compound, symmetry, case, method, result, lab value
monoclinic rubidium sodium aluminum telluride (RbNaAl2Te4), C2/c, -, r2SCAN+rVV10, net magnetic moment μ 0.00 Bohr magnetons per atom, -
Sr6Ca2YO9, R-3, -, r2SCAN+rVV10, shear modulus of elasticity 68 GPa; Young's modulus 169 GPa, -
monoclinic thulium gold telluride (TmAuTe2), C2/m, -, r2SCAN+rVV10, volumetric mass density 8.84 g/cm3, -
orthorhombic PtIr2TeSe5, Pnma, -, r2SCAN meta-GGA, volumetric mass density 9.21 g/cm3; energy above the lowest-energy combination of other phases 25 meV per atom; cohesive energy 4.27 eV atom⁻¹, -
Mg6BeB2, P31m, -, DFT (PBEsol), bulk modulus 53 GPa, -
Na3YSi6O15, C2/m, -, DD-r2SCANH with spin-orbit coupling, minimum direct energy gap less the fundamental gap with the dielectric-dependent hybrid DD-r²SCANH 0.07 eV, -
hexagonal scandium silicide (Sc4Si7), P-6m2, "wavelength: 633, thickness: 10", DFT (PBEsol), CIE 1976 colour parameter b* 2; C*_ab 2; solar absorptance α_s (flat surface) 38 %; visible light transmittance of a film 10 nm thick 17 %; energy width of the hyperbolic regime 0.00 eV; polarization contrast in reflectance at 633 nm 5 points, -
rhombohedral lithium tantalum iodide (LiTaI6), R-3, "temperature: 900, bands: hse06, carriers: holes, doping: 19", r2SCAN's bands fitted to HSE06's (with spin-orbit coupling), E_g used (HSE06+SOC) 0.99 eV, -
HgZnTi2O6, R3, -, r2SCAN meta-GGA, volume 11.0 Å³ per atom, -
hexagonal intermetallic Sr2Pb, P-62m, -, r2SCAN meta-GGA, shear modulus of elasticity 17 GPa; Young's modulus 42 GPa, -
monoclinic TmYO2(O2), Cm, -, r2SCAN meta-GGA, bulk modulus 164 GPa, -
WRe8Ir, Amm2, -, r2SCAN meta-GGA, TD-DFT reflectivity R at λ = 58.4 nm 47.0 %; TD-DFT reflectivity R at λ = 30.4 nm 0.33 %; absorption length at 58.4 nm (TDDFT) 4.1 nm; absorption length at 30.4 nm (TDDFT) 28.4 nm, -
Fe2NiH, Immm, -, r2SCAN meta-GGA, net magnetic moment μ 1.55 Bohr magnetons per atom, -
triclinic Ga2GeO5, P-1, -, r2SCAN meta-GGA, volumetric mass density 5.74 g/cm3; energy above the lowest-energy combination of other phases 12 meV per atom; cohesive energy 4.94 eV atom⁻¹, Ga2GeO5 (Pnnm): density 4.98 g/cm³
B2S3, Imm2, -, r2SCAN meta-GGA, volumetric mass density 2.74 g/cm3; energy above the lowest-energy combination of other phases 76 meV per atom; cohesive energy 4.67 eV atom⁻¹, "B2S3 (monoclinic, P21/c): density 1.95 g/cm³ (directly measured density); B2S3 (phase not stated): cohesive energy 4.4 eV per atom (heats of formation)"
tetragonal PbCm2S4, I-42d, wavelength: 193, "HSE06 with independent particles, at long wavelengths", long-wavelength refractive index (HSE06-IPA) 2.88; Δn(ω→0) (IPA on HSE06 bands) 0.038, -